Computed values

## wurtzite GaN (space group P63mc), O on N's site next to a vacancy of N, charge +1, spin 1/2, about Cs symmetry, nucleus: Ga with 3 N at 1.94 to 1.97 Å, 3.12 Å from the atom with the most spin, mean of 2 alike
r²SCAN on HSE06 geometries results
remark: the isotropic part lacks core polarization; in a test radical the isotropic part was over 25% off the all-electron value
isotropic hyperfine parameter a(⁶⁹Ga): 667 MHz
anisotropic part (A∥ − a$_{iso}$)/2 of the ⁶⁹Ga hyperfine interaction: 32.5 MHz

## monoclinic ZrO$_2$(001) hydroxylated to 7.5 bridged OH groups/nm², surface Zr atom (bonded to 6 O, and to O of the adsorbate; 1.1 Å below the adsorbate-free surface's top heavy atom) beside the adsorbed product of the step O-HfCl3* + H2O → O-HfCl2(OH)* + HCl (earlier: HfCl4 binds at O-H and loses Cl as HCl), adsorbate coverage of 0.93 per nm²
r²SCAN+rVV10 results
remark: the product may have lower forms
shortest Zr–O bond length: 2.08 Å
maximum bond distance r$_{max}$(Zr–O): 2.28 Å
d(Zr–O_ads): 2.22 Å

## Mo(NH$_3$)P(PF$_3$)/β-Mo$_2$N(001) (mixed Mo/N termination)
r²SCAN+rVV10//rev-vdW-DF2 results
remark: the same calculation in rev-vdW-DF2 missed its lab check; some starts fell apart, so it may be short-lived
energy of formation from Mo(s), HF(g), PH$_3$(g), NH$_3$(g) and H$_2$(g): -5.62 eV

## atomic F adsorbed on Ru/Si-terminated CsCl-type RuSi(110) precovered with 14.4 Ru per nm², 0.97 nm² cell
rev-vdW-DF2 results
remark: the surface itself rearranges; the program warned about an electronic state
q$_{ads}$ (Bader): -0.65 e
adsorbate-induced work function change: 0.13 eV
harmonic ν$_{max}$ of the adsorbate: 305 cm-1

## Ti (space group P63/mmc), He trapped at a vacancy, vacancies in equilibrium, under 1 bar of He, if no compound forms
r²SCAN+rVV10 on rescaled r²SCAN geometries results
remark: not checked against measurements
log₁₀ solubility of He (He/host atomic ratio) at 100 °C: -58.9
log₁₀ solubility of He (He/host atomic ratio) at 400 °C: -34.8
log₁₀ solubility of He (He/host atomic ratio) at 800 °C: -23.6

## gas-phase oxygen atom transfer reaction Co(CH$_2$CHCH$_2$)(CO)$_2$ + N$_2$O → CoO(CH$_2$CHCH$_2$)(CO)$_2$ + N$_2$
ωB97M-V//ωB97X-D3(BJ) results
remark: this method missed its lab check on transition metals' reaction enthalpies; a species has a lower, rearranged form
enthalpy change from reactants to products at 298 K: -72.5 kJ/mol
ΔG of reaction at 100 °C and 1 bar: -81.1 kJ/mol
ΔG of reaction at 200 °C and 1 bar: -83.4 kJ/mol
ΔG of reaction at 300 °C and 1 bar: -85.9 kJ/mol
ΔG of reaction at 400 °C and 1 bar: -88.5 kJ/mol

## B on Si's site near the interface of SiO2 on Si0.75Ge0.25(001) strained to Si, Si$_{0.75}$Ge$_{0.25}$ side of interface 1, d = 3.5 Å
r2SCAN meta-GGA results
remark: one site in one model; shallow levels aren't counted
stable charge state for E$_F$ from E$_V$ to E$_C$ in Si$_{0.75}$Ge$_{0.25}$: -1 e

## ordered Hf$_{0.5}$Zr$_{0.5}$O$_2$ (space group Pc), La$_\text{Hf}$-H$_\text{i}$ pair, polar orthorhombic phase, Hf and Zr in alternate (001) planes, charge +1, spin 1/2, about C1 symmetry, nucleus: Hf with 7 O at 2.03 to 2.25 Å, 2.09 Å from the atom with the most spin
r²SCAN on HSE06 geometries results
remark: a lower, rearranged state exists; the isotropic part lacks core polarization
Hf-177 isotropic HFCC: -21.7 MHz
dipolar ¹⁷⁷Hf hyperfine coupling constant T (A∥ = a$_{iso}$ + 2T): -0.82 MHz

## C-doped BAs (F-43m, 6.25% of As sites substituted, 2.3×10²¹ cm⁻³), periodic neutral impurities, r2SCAN lattice of the undoped host, spin-orbit coupling neglected
r2SCAN meta-GGA results
remark: the same calculation in HSE06 missed its lab check
optical effective mass of the undoped host at the same hole concentration in the rigid-band approximation: 0.379 m_0
rigid-band unscreened plasma energy of the pristine host at equal hole density: 2.88 eV

## rutile stannic oxide, F$_\text{O}$-Ga$_\text{Sn}$ pair, charge +1, spin 1/2, about Cs symmetry, nucleus: Ga with 5 O at 1.89 to 2.18 Å, part of the defect, 2.18 Å from the atom with the most spin
r²SCAN on HSE06 geometries results
remark: the isotropic part lacks core polarization; in a test radical the isotropic part was over 25% off the all-electron value
isotropic hyperfine parameter a(⁶⁹Ga): -38.6 MHz
anisotropic part (A∥ − a$_{iso}$)/2 of the ⁶⁹Ga hyperfine interaction: -1.10 MHz

## aqueous SiF$_3$-OSiF$_3$ + H$_3$PO$_4$ reaction (Si–O cleavage, SiO$_2$ cluster model), extra explicit waters: 3, etchant: 1 M, mechanism: associative
r²SCAN-D4/SMD//B3LYP-D4 results
remark: this method missed its lab check
relative Gibbs energy of the post-reaction complex (25 °C, separated reactants as zero): 12.1 kJ/mol

## tetragonal perovskite BaTiO3, K on Ti's site
HSE06 hybrid DFT results
remark: the perfect host is probably unstable at 0 K; this charge state isn't settled
K–O nearest-neighbour bond length for charge +1: 2.41 Å
off-center distance of the K dopant, charge state +1: 0.44 Å
K–O nearest-neighbour bond length for charge -3: 2.30 Å
off-center distance of the K dopant, charge state -3: 0.07 Å